crystal; symmetry; case; functional; remark; result
amorphous Ta2O5 with 4.7 OH per nm²; -; acetylacetone (enol) adsorbed, 1.27 nm² cell; r²SCAN+rVV10; "not checked against measurements; one patch of a glass that a learned potential made; the slab has a lower form"; molecular ΔE_ads (negative for binding) -1.36 eV
loss of one H atom from adsorbed SiHF₃ to the surface, forming SiF₃* and H*, on Si-terminated NiSi₂(111); -; -; optB88-vdW//rev-vdW-DF2; not checked against measurements; reaction energy E_rxn, non-interacting separate adsorbates -0.59 eV
N atom at the [11̄00]-axis symmetric tilt grain boundary on the (112̄1) plane of hcp Ru; -; minimum-energy interstitial configuration, one solute per 0.84 nm²; r2SCAN; this method missed its lab check; energy of the segregated solute minus that of the solute on an interstitial site in bulk Ru -0.55 eV
cyclo[CH(CH₃)CH₂CH₂CH₂CH₂](ads) on HfN(100), Hf/N-terminated; -; -; detailed balance with unit sticking on optB88-vdW//rev-vdW-DF2; "the same calculation in rev-vdW-DF2 missed its lab check on binding energies; the program warned about an electronic state"; "log10(k_des/s⁻¹) at 200 °C 9.1; log10(k_des/s⁻¹) at 300 °C 10.3; log10(k_des/s⁻¹) at 400 °C 11.1"
amorphous SiO₂ surface bearing 4.1 OH groups per nm²; -; "tetrakis(dimethylamido)hafnium adsorbed on a full inhibitor layer of tris(dimethylamino)(methyl)silane (bound by SiMe(NMe2)3 + H* → SiC5H15N2* + C2H7N; 1.4 per nm²), less one molecule per cell,, 1.45 nm² supercell, gas pressure 10 Pa"; transition-state theory on rev-vdW-DF2//r²SCAN+rVV10; "not checked against measurements; one patch of a glass that a learned potential made; the slab has a lower form; with estimated vibrations"; log10 of the equilibrium site occupancy (fraction of sites) by the intact molecule at 250 °C, neglecting reactions -5.2
Ta→Al substitution (Ta in place of Al) at the Σ3 (111)[11̄0] symmetric tilt GB in CsCl-structure RhAl; -; 1 solute atom per 0.61 nm²; RPBE; "not checked against measurements; the fracture surfaces are metastable"; Rice-Wang strengthening energy per solute atom (positive = strengthening, negative = embrittling), solute in its most stable site on either fracture surface -0.80 eV
Cu; Fm3̄m, No. 225; Be replacing Cu at the peak of the γ-surface path for a 1/2[11̄0] displacement on (110); PBEsol on r²SCAN geometries; not checked against measurements; E_seg at the site nearest the fault plane, negative for binding -0.353 eV
aqueous conversion of [Bi(C4H4O6)(H2O)5]⁺ (distorted pentagonal bipyramidal, singlet, ligand bound by 1 alcohol O and 1 carboxyl O, protonated at alcohol O and carboxyl O) to [Bi(C4H4O6)(H2O)4]⁺ (octahedral, singlet, ligand bound by 1 alcohol O and 1 carboxyl O, protonated at alcohol O and carboxyl O); -; "balanced by liquid water; ligand, in any protonation state: L-tartrate"; ωB97M-V/SMD//B3LYP-D4 with no outer waters; not checked against measurements; standard ΔG at 25 °C -0.3 kJ mol⁻¹
cyclo[C(CHCH₃)CHCHCHCH]* + * → cyclo[C(CHCH₂)CHCHCHCH]* + H* over Ir(111); -; -; optB88-vdW//rev-vdW-DF2; not checked against measurements; reaction energy E_rxn, non-interacting separate adsorbates -0.03 eV
diamond cubic Si; Fd-3m; interstitial Ar, neutral; PBEsol; -; "d(Ar–Si) for the 4 closest Si atoms 2.53 Å; spring constant along the Ar–Si axis for each of the 4 nearest Si atoms 4.4 eV/Å²; distance from Ar to each of its 5th through 10th closest Si neighbors 2.80 Å; Ar–Si stretching force constant for the 5th to 10th nearest Si atoms 2.8 eV/Å²"
clean (111) surface of aluminum; -; Cl atom (bonded to Al of the surface) of reacted SiCl4 (split into Cl3Si (on Al) and Cl (on Al)), at a coverage of 0.91/nm²; RPBE ΔSCF on r²SCAN+rVV10 geometries; "not checked against measurements; other products may be lower"; Cl 2p3/2 binding energy shift relative to Cl bonded to Si in gas-phase SiCl₄ (work function of the adsorbate-free surface added) -4.56 eV
wurtzite AlN with 8.33% Gd on the cation sublattice; -; cell relaxed to zero stress, single Al₄₄Gd₄N₄₈ SQS, lowest-energy polarization inversion path found with no imposed uniformity, 48 f.u.; LDA; not checked against measurements; activation barrier for ferroelectric switching 73.5 meV per formula unit
amorphous Al₂O₃ bearing 7.2 OH groups per square nanometer; -; "Cl atom (in Cl3Hf; bonded to Hf, and to Al of the surface) of the adsorbed product of the step O-H* + HfCl4 → O-HfCl3* + HCl, at a coverage of 0.90/nm²"; PBEsol ΔSCF on r²SCAN+rVV10 geometries; "its lab check passed, but had no case like this; one small patch, and a learned potential made the glass; the surface is metastable, as it has a lower form; the product may have lower forms"; Cl 2p3/2 binding energy (referenced to the vacuum level of the adsorbate-free surface, calibrated to one measured line) 203.62 eV
monoclinic HfO2(010) between TiN(001) electrodes; -; "Hf atom (bonded to 6 O at 1.96 to 2.25 Å and 1 N at 2.88 Å; 2.8 Å from the defect's centre; 2.8 Å into the monoclinic HfO2(010) from the electrode's outer plane) at an O vacancy (2.0 Å into the monoclinic HfO2(010) from the electrode's outer plane) in a stack"; LAK ΔSCF on r²SCAN geometries; "atoms' shifts narrowly missed their lab check; one small model of the interface; the stack has a lower, rebuilt form; without the defect, a final state screened by an electron from the metal, up to 1 eV under the poorly screened one; the frozen core made Hf's shifts 21% too large in test molecules"; Hf 4f binding energy shift with respect to the same atom without the defect -0.51 eV
layer of Br adatoms on the (321) surface of Mo; -; slab cell with a surface area of 1.11 nm²; RPBE//rev-vdW-DF2; -; "average formation energy per adsorbate at a coverage of 8.1 nm⁻², relative to gas-phase Br₂ -2.07 eV; average formation energy per adsorbate at a coverage of 9.0 nm⁻², relative to gas-phase Br₂ -1.86 eV; average formation energy per adsorbate at a coverage of 10.8 nm⁻², relative to gas-phase Br₂ -1.56 eV"
zinc-blende GeSi; F-43m; La on Ge's site, ordered model, charge -1, La relaxed off the site, like an interstitial beside a vacancy; r²SCAN + T-matrix; "not checked against measurements; the real, disordered material conducts heat much less well; rough, as an atom is too loosely held to be harmonic"; phonon-scattering resonance frequency f_res 0.93 THz
amorphous InGaZnO4 (cooled at 270 K/ps); -; O atom (bonded to 2 In, 1 Ga and 1 Zn at 1.93 to 2.22 Å), defect-free, quenched sample 4; r2SCAN; "such values missed their lab check; a learned potential made the glass"; "¹⁷O QCC (C_Q) -2.55 MHz; EFG tensor asymmetry 0.58"
clean monoclinic HfO₂(1̄11); -; ordered monolayer of the thiol C11H25NS (R-SH → RS* + H*, R = 11-aminoundecyl, H* on a surface anion), 2.29 × 10¹⁴ molecules/cm², 1 per cell; BEEF-vdW on rev-vdW-DF2 geometries; not checked against measurements; energy of reaction per attached molecule starting from the unfunctionalised substrate and the gas (negative if downhill) -1.84 eV
transition state of the gas-phase oxygen transfer MoCp2 + N2O → MoOCp2 + N2; -; reaction path with spin multiplicity 3; ωB97X-D3(BJ); -; "bond-breaking N···O distance 1.49 Å; Mayer bond order (MBO) of the N–O bond being broken 0.80; incipient Mo–O bond distance 2.05 Å; Mayer bond index for the forming Mo-O bond 0.67"
reaction Mo(N(CH3)2)4* + H* → Mo(N(CH3)2)3* + HN(CH3)2* on Si-terminated tetragonal MoSi2(112); -; -; rev-vdW-DF2; "this method missed its lab check; the path may rise further; only an estimate, as no saddle converged"; transition-state energy relative to the separately adsorbed reactants 0.73 eV
amorphous In-Ga-Zn oxide (In:Ga:Zn = 1:1:2); -; "Zn atom (bonded to 4 O; 2.30 Å from the defect) at interstitial H (charge -1; as a hydroxyl; nearest metals Zn at 2.3 Å, Zn at 2.3 Å, Ga at 2.5 Å, Ga at 2.8 Å and In at 3.0 Å)"; r2SCAN; "not checked against measurements; a learned potential made the glass; metals trap two of the electrons, and in HSE06 such forms are almost never as stable as charge +1; without the cell's charged background, about 0.2 eV higher per unit of positive charge; with the core hole its sign may differ"; "Zn 1s BE shift (initial state only) vs. mean Zn BE of the defect-free film -0.32 eV; ΔEB(Zn 1s, initial state) with respect to the same site in the defect-free cell -0.01 eV"
surface reaction H₂O(ads) + Cl(ads) → HCl(ads) + OH(ads) on Ni-terminated δ-Ni₂Si(100) in the b < a < c setting; -; -; RPBE//rev-vdW-DF2; "a lower minimum lies just before the saddle; the top lies below the separated reactants or products"; transition-state energy relative to the separately adsorbed reactants 0.81 eV
one added water molecule (whole or as two hydroxyls) in amorphous In-Zn oxide (In:Zn = 1:2); -; at a site beside a void where it rests at charge 0 as two hydroxyls, with O bonded to Zn at 2.07 Å, Zn at 2.09 Å, In at 2.19 Å, and O bonded to Zn at 2.17 Å, In at 2.20 Å, Zn at 2.21 Å, Fermi level at the conduction band minimum, against water vapour; HISS; "a learned potential made the glass; not checked against measurements, and a related check on crystals missed; without dispersion; one site in one model"; formation energy of the defect in the 0 charge state -0.86 eV
MoPZr; P6̄2m, No. 189; cell and coordinates from the r²SCAN meta-GGA; r²SCAN + Boltzmann transport with a constant mean free path; not checked against measurements; "relative resistivity change in a transverse magnetic field (orbital effect, averaged over three axes, B times mean free path of 100 T nm) 3.4 %; relative resistivity change in a transverse magnetic field (orbital effect, averaged over three axes, B times mean free path of 1000 T nm) 76 %; relative resistivity change from orbital motion in a longitudinal magnetic field, averaged over three axes at Bℓ = 100 T nm 1.8 %; relative resistivity change from orbital motion in a longitudinal magnetic field, averaged over three axes at Bℓ = 1000 T nm 33 %"